Computed values

Calculations on dolomite-type MgCdC2O6 (R-3, no. 148) with G0W0@r2SCAN, before the exciton yield a one-shot GW bandgap before subtracting the exciton binding energy of 6.92 eV.